First-principles data

C$_{12}$H$_{12}$FeN$_{10}$O$_{2}$ (P2$_{1}$/c) by r2SCAN + SOC -> magnitude of the valence-band spin splitting 0.00 meV, VB spin-splitting coefficient α 0.00 eV Å, SOC-induced conduction-band spin splitting 0.00 meV, conduction-band spin-splitting coefficient α 0.00 eV Å
C$_{24}$H$_{20}$Cd$_{2}$Cl$_{2}$N$_{12}$O$_{2}$ (P-1) by r2SCAN + SOC -> magnitude of the valence-band spin splitting 0.00 meV, VB spin-splitting coefficient α 0.00 eV Å, SOC-induced conduction-band spin splitting 0.00 meV, conduction-band spin-splitting coefficient α 0.00 eV Å
In2ZrS3 (P21/m) by r2SCAN + SOC -> magnitude of the valence-band spin splitting 0.00 meV, VB spin-splitting coefficient α 0.00 eV Å, SOC-induced conduction-band spin splitting 0.00 meV, conduction-band spin-splitting coefficient α 0.00 eV Å
Ra3TiO5 (I4/mcm) by r2SCAN + SOC -> magnitude of the valence-band spin splitting 0.00 meV, VB spin-splitting coefficient α 0.00 eV Å, SOC-induced conduction-band spin splitting 0.00 meV, conduction-band spin-splitting coefficient α 0.00 eV Å
zinc dibromide (ZnBr$_{2}$) (I4$_{1}$/acd) by r2SCAN + SOC -> magnitude of the valence-band spin splitting 0.00 meV, VB spin-splitting coefficient α 0.00 eV Å, SOC-induced conduction-band spin splitting 0.00 meV, conduction-band spin-splitting coefficient α 0.00 eV Å
SrSO4 (P6422) by r2SCAN + SOC -> magnitude of the valence-band spin splitting 0.00 meV, SOC-induced conduction-band spin splitting 0.00 meV
potassium dichloroargentate(I) (KAgCl$_{2}$) (Cmcm) by r2SCAN + SOC -> magnitude of the valence-band spin splitting 0.00 meV, VB spin-splitting coefficient α 0.00 eV Å, SOC-induced conduction-band spin splitting 0.00 meV, conduction-band spin-splitting coefficient α 0.00 eV Å
Sr3NbN3 (P63/m) by r2SCAN + SOC -> magnitude of the valence-band spin splitting 0.00 meV, VB spin-splitting coefficient α 0.00 eV Å, SOC-induced conduction-band spin splitting 0.00 meV, conduction-band spin-splitting coefficient α 0.00 eV Å
CH$_{2}$O$_{2}$·HF (Pnma) by r2SCAN + SOC -> magnitude of the valence-band spin splitting 0.00 meV, VB spin-splitting coefficient α 0.00 eV Å, SOC-induced conduction-band spin splitting 0.00 meV, conduction-band spin-splitting coefficient α 0.00 eV Å
C$_{13}$H$_{15}$ClN$_{4}$O$_{3}$ (P1) by r2SCAN + SOC -> magnitude of the valence-band spin splitting 0.00 meV, SOC-induced conduction-band spin splitting 0.00 meV
InNbF$_{6}$ (R-3m) by r2SCAN + SOC -> magnitude of the valence-band spin splitting 0.00 meV, VB spin-splitting coefficient α 0.00 eV Å, SOC-induced conduction-band spin splitting 0.00 meV, conduction-band spin-splitting coefficient α 0.00 eV Å
LiSnF$_{3}$ (R3m) by r2SCAN + SOC -> magnitude of the valence-band spin splitting 0.00 meV, SOC-induced conduction-band spin splitting 0.00 meV, conduction-band spin-splitting coefficient α 0.13 eV Å
montroydite (mercury oxide) by r2SCAN + SOC -> magnitude of the valence-band spin splitting 0.00 meV, VB spin-splitting coefficient α 0.00 eV Å, SOC-induced conduction-band spin splitting 0.00 meV, conduction-band spin-splitting coefficient α 0.00 eV Å
Sr$_{2}$IF$_{3}$ (C2/m) by r2SCAN + SOC -> magnitude of the valence-band spin splitting 0.00 meV, VB spin-splitting coefficient α 0.00 eV Å, SOC-induced conduction-band spin splitting 0.00 meV, conduction-band spin-splitting coefficient α 0.00 eV Å
SbOF$_{3}$ (Immm) by r2SCAN + SOC -> magnitude of the valence-band spin splitting 0.00 meV, VB spin-splitting coefficient α 0.00 eV Å, SOC-induced conduction-band spin splitting 0.00 meV, conduction-band spin-splitting coefficient α 0.00 eV Å
TlGeS$_{2}$ (Pnma) by r2SCAN + SOC -> magnitude of the valence-band spin splitting 0.00 meV, VB spin-splitting coefficient α 0.00 eV Å, SOC-induced conduction-band spin splitting 0.00 meV, conduction-band spin-splitting coefficient α 0.00 eV Å
NaCaScBr$_{6}$ (P-31c) by r2SCAN + SOC -> magnitude of the valence-band spin splitting 0.00 meV, VB spin-splitting coefficient α 0.00 eV Å, SOC-induced conduction-band spin splitting 0.00 meV, conduction-band spin-splitting coefficient α 0.00 eV Å
C2H5NaO6P2Zn (P21/c) by r2SCAN + SOC -> magnitude of the valence-band spin splitting 0.00 meV, VB spin-splitting coefficient α 0.00 eV Å, SOC-induced conduction-band spin splitting 0.00 meV, conduction-band spin-splitting coefficient α 0.00 eV Å
caesium auride oxide (Cs$_{3}$AuO) (P6$_{3}$/mmc) by r2SCAN + SOC -> magnitude of the valence-band spin splitting 0.00 meV, VB spin-splitting coefficient α 0.00 eV Å, SOC-induced conduction-band spin splitting 0.00 meV, conduction-band spin-splitting coefficient α 0.00 eV Å
C$_{4}$H$_{12}$AlLi (P2$_{1}$/c) by r2SCAN + SOC -> magnitude of the valence-band spin splitting 0.00 meV, VB spin-splitting coefficient α 0.00 eV Å, SOC-induced conduction-band spin splitting 0.00 meV, conduction-band spin-splitting coefficient α 0.00 eV Å
Ca$_{2}$ZrSe$_{4}$ (Pbam) by r2SCAN + SOC -> magnitude of the valence-band spin splitting 0.00 meV, VB spin-splitting coefficient α 0.00 eV Å, SOC-induced conduction-band spin splitting 0.00 meV, conduction-band spin-splitting coefficient α 0.00 eV Å
monoclinic IrNbO6Sr2 (P21/m) by r2SCAN + SOC -> magnitude of the valence-band spin splitting 0.00 meV, VB spin-splitting coefficient α 0.00 eV Å, SOC-induced conduction-band spin splitting 0.00 meV, conduction-band spin-splitting coefficient α 0.00 eV Å
Na6SrI8 (Fm-3m) by r2SCAN + SOC -> magnitude of the valence-band spin splitting 0.00 meV, VB spin-splitting coefficient α 0.00 eV Å, SOC-induced conduction-band spin splitting 0.00 meV, conduction-band spin-splitting coefficient α 0.00 eV Å
LaAuO2 (R-3m) by r2SCAN + SOC -> magnitude of the valence-band spin splitting 0.00 meV, VB spin-splitting coefficient α 0.00 eV Å, SOC-induced conduction-band spin splitting 0.00 meV, conduction-band spin-splitting coefficient α 0.00 eV Å
La2Ti2O5S2 (I4/mmm) by r2SCAN + SOC -> magnitude of the valence-band spin splitting 0.00 meV, VB spin-splitting coefficient α 0.00 eV Å, SOC-induced conduction-band spin splitting 0.00 meV, conduction-band spin-splitting coefficient α 0.00 eV Å
Li$_{4}$CrO$_{5}$ (C2/c) by r2SCAN + SOC -> magnitude of the valence-band spin splitting 0.00 meV, VB spin-splitting coefficient α 0.00 eV Å, SOC-induced conduction-band spin splitting 0.00 meV, conduction-band spin-splitting coefficient α 0.00 eV Å
CsPbCuS$_{2}$ (P2/c) by r2SCAN + SOC -> magnitude of the valence-band spin splitting 0.00 meV, VB spin-splitting coefficient α 0.00 eV Å, SOC-induced conduction-band spin splitting 0.00 meV, conduction-band spin-splitting coefficient α 0.00 eV Å
LaV3O9 (P21/m) by r2SCAN + SOC -> magnitude of the valence-band spin splitting 0.00 meV, VB spin-splitting coefficient α 0.00 eV Å, SOC-induced conduction-band spin splitting 0.00 meV, conduction-band spin-splitting coefficient α 0.00 eV Å
Na$_{2}$BeS$_{2}$ (Ibam) by r2SCAN + SOC -> magnitude of the valence-band spin splitting 0.00 meV, VB spin-splitting coefficient α 0.00 eV Å, SOC-induced conduction-band spin splitting 0.00 meV, conduction-band spin-splitting coefficient α 0.00 eV Å
Y$_{3}$TiO$_{5}$(OH)$_{3}$ (P2$_{1}$/m) by r2SCAN + SOC -> magnitude of the valence-band spin splitting 0.00 meV, VB spin-splitting coefficient α 0.00 eV Å, SOC-induced conduction-band spin splitting 0.00 meV, conduction-band spin-splitting coefficient α 0.00 eV Å
LiSbS$_{2}$ (R-3) by r2SCAN + SOC -> magnitude of the valence-band spin splitting 0.00 meV, VB spin-splitting coefficient α 0.00 eV Å, SOC-induced conduction-band spin splitting 0.00 meV, conduction-band spin-splitting coefficient α 0.00 eV Å
Tl$_{4}$S$_{3}$ (P2$_{1}$/c) by r2SCAN + SOC -> magnitude of the valence-band spin splitting 0.00 meV, VB spin-splitting coefficient α 0.00 eV Å, SOC-induced conduction-band spin splitting 0.00 meV, conduction-band spin-splitting coefficient α 0.00 eV Å